Calculated properties

| formula | symmetry | functional | remark | formation energy [eV/atom] | measured |
|---|---|---|---|---|---|
| paraelectric LN | - | DFT-PBE | doubtful: it includes the strain energy of another functional's geometry | -2.56 | LiNbO3 (R3c): formation enthalpy = -1338 kJ/mol, or -2.774 eV/atom |
| Ga4TeSeS2 | P3m1, No. 156 | SevenNet-0+D3(BJ) (machine-learned potential) | - | -0.54 | - |
| Ta7WC6Si2 | Cm, No. 8 | DFT-PBE | - | -0.33 | - |
| Al2O2Se | I4/mmm | DFT (LDA) | - | -2.06 | - |